r²SCAN run on SnHgAs₂ in Pmma, no. 51 finished: D_calc = 6.76 g/cm³, cohesive energy per atom = 2.32 eV per atom, electronic density of states at the Fermi level N(EF) = 0.184 per eV per atom
r²SCAN run on GaAu₃BaS₄ in P2₁2₁2₁, no. 19 finished: D_calc = 6.63 g/cm³, energy relative to competing phases = 19 meV per atom, cohesive energy per atom = 3.87 eV per atom
B3LYP run on Ca3TbAlTi3O12 in R3 finished: D_calc = 4.37 g/cm³, energy relative to competing phases = 103 meV per atom
r²SCAN run on Cu₂Rb₃Cl₉ in R3̄c, no. 167 finished: D_calc = 3.13 g/cm³, energy relative to competing phases = 24 meV per atom, cohesive energy per atom = 2.86 eV per atom
r2SCAN+rVV10 run on RuRhBiO₆ in Cc, no. 9 finished: D_calc = 8.16 g/cm³, energy relative to competing phases = 31 meV per atom, cohesive energy per atom = 4.71 eV per atom, electronic density of states at the Fermi level N(EF) = 0.20 per eV per atom
r2SCAN+rVV10 run on SiSeF8 in P-1 finished: D_calc = 3.24 g/cm³, energy relative to competing phases = -20 meV per atom, cohesive energy per atom = 4.10 eV per atom
rev-vdW-DF2 run on PtSbS in P2₁3, no. 198 finished: D_calc = 9.50 g/cm³, energy relative to competing phases = 6 meV per atom, electronic density of states at the Fermi level N(EF) = 0.46 per eV per atom
r²SCAN run on IrIn₂O₆ in P312, no. 149 finished: D_calc = 7.84 g/cm³, cohesive energy per atom = 4.46 eV per atom
r2SCAN+U run on CoSrO₂F in P1̄, no. 2 finished: D_calc = 5.09 g/cm³, energy relative to competing phases = 53 meV per atom
r²SCAN run on Au₂Ca₂O₃ in P4/mmm, no. 123 finished: D_calc = 8.07 g/cm³, energy relative to competing phases = 253 meV per atom, cohesive energy per atom = 4.48 eV per atom, electronic density of states at the Fermi level N(EF) = 0.08 per eV per atom
r²SCAN run on Ca5SiAs2 in Pnma, no spin finished: D_calc = 2.86 g/cm³, cohesive energy per atom = 3.64 eV per atom
r2SCAN+U run on NiZnSrO₃ in Pmmn, no. 59 finished: D_calc = 5.94 g/cm³, energy relative to competing phases = 60 meV per atom